First-principles data

formula	symmetry	case	theory	remark	result
Al5Ag7Y	C2, No. 5	-	TM	-	density of states within about 0.4 eV of the Fermi level 0.297 states/eV per atom
Mg4CuGa	I422	In substituting for Mg, 1 in 16	DFT-HSE06	-	density of states within about 0.4 eV of the Fermi level 0.325 states/eV per atom
Al2Co8WTi	P3m1, No. 156	neutral cobalt on the aluminum site (next to 3 Al, 12 Co and 1 Ti), 36-atom cell	DFT-PBEsol	-	density of states within about 0.4 eV of the Fermi level 1.300 states/eV per atom; spin polarisation near the Fermi level -13.16 %; net spin moment of the cell 11.45 μB; largest spin moment on one atom 1.313 μB
LaMnAl11	P-1	Zn substituting for Al (next to 10 Al), 1 in 22	r²SCAN+rVV10	-	density of states within about 0.4 eV of the Fermi level 0.428 states/eV per atom
Zr3W3Al2C4	P-3m1	Hf substituting for Zr (6-fold site), 1 in 12	DFT-HSE06	-	density of states within about 0.4 eV of the Fermi level 0.295 states/eV per atom
Sn3Si5Ge8	R3m	P substituting for Ge (site 4 of 8), 12.5% P	EV93	-	density of states within about 0.4 eV of the Fermi level 0.106 states/eV per atom
Co4Mn3Si	I4/mmm, No. 139	germanium replacing silicon, 1 in 4	DFT-PBEsol	-	density of states within about 0.4 eV of the Fermi level 0.591 states/eV per atom; spin polarisation near the Fermi level 79.56 %; net spin moment of the cell 51.98 μB; largest spin moment on one atom 2.868 μB
GeSbTe3	P21/m, No. 11	-	rev-vdW-DF2	-	density of states within about 0.4 eV of the Fermi level 0.515 states/eV per atom
NiRhTi2Sb2	R3m, No. 160	-	DFT-HSE06	-	density of states within about 0.4 eV of the Fermi level 0.489 states/eV per atom
Zn3Rh2La	P6/mmm, No. 191	neutral lanthanum on the rhodium site, 36-atom cell	DFT-PBEsol	-	density of states within about 0.4 eV of the Fermi level 0.551 states/eV per atom
SnGe5	P-3m1	-	SG4	doubtful	density of states within about 0.4 eV of the Fermi level 0.145 states/eV per atom
HfZrN2	P-6m2	Ta substituting for Hf, 8.33% Ta	r²SCAN+SOC	-	density of states within about 0.4 eV of the Fermi level 0.256 states/eV per atom